Computed values

compound & space group & case & functional & remark & result & observed \\
\hline
Ga2O3 & - & (100) film, about 12 Å thick & LDA & - & ionization potential 7.47 eV & - \\
AlAs$_{4}$Ga$_{3}$ & Pmm2 & substitutional In impurity at the Ga site (site 2 of 2), 1 in every 12 substituted & mBJ & - & calculated widest gap near the Fermi level 1.624 eV; calculated gap between filled and empty levels 1.624 eV & Ga0.75Al0.25As (alloy, F-43m): band gap 1.81 eV (film, 300 K, direct, reflectivity) \\
BaSe2 & C2/c & (010) surface, 9.6 Å film & HSE06@PBE & - & electron affinity 3.08 eV & - \\
CGeSi$_{3}$ & Cm & - & PBE & - & formation energy 0.24 eV per atom & - \\
C$_{2}$HfSi & R3m & - & PBE & - & formation energy -0.02 eV per atom & - \\
BTa$_{2}$(001) surface & Pbcn & 11.3-Å-thick slab & PBEsol & - & mean distance to the nearest neighbour 2.193 Å; distance between the film's outermost nuclei 9.262 Å; shortest distance between two atoms 2.152 Å & - \\
LiO$_{3}$Os & R$\bar{3}$c & substitutional Re impurity at the Os site, 1 in every 8 substituted & PBE & - & density of states within about 0.4 eV of the Fermi level 0.560 states/eV per atom & - \\
FePd3 & Pmmm & (110) surface, 6.7 Å film & PBE & - & density of states within about 0.2 eV of the Fermi level 0.986 states/eV per atom & - \\
LaLuO3 & P21/m & (100) surface, 11.9 Å film & PBE+D4 & - & ionization potential 5.19 eV & - \\
CoFeMn(11$\bar{2}$0) surface & P3m1 & 6.1-Å-thick slab & PBEsol & doubtful & mean distance to the nearest neighbour 2.369 Å; distance between the film's outermost nuclei 5.069 Å; shortest distance between two atoms 2.337 Å & - \\
Mo$_{2}$SeTe$_{3}$ & P3m1 & substitutional As impurity at the Te site (site 6 of 6), 1 in every 18 substituted & PET-OMat-S (machine-learned potential) & doubtful: it includes the strain energy of another functional's geometry & substitution energy 0.53 eV & - \\
FeSb$_{2}$(010) surface & Pnnm & 12.9-Å-thick slab & PBEsol & doubtful & mean distance to the nearest neighbour 2.495 Å; distance between the film's outermost nuclei 11.62 Å; shortest distance between two atoms 2.424 Å & - \\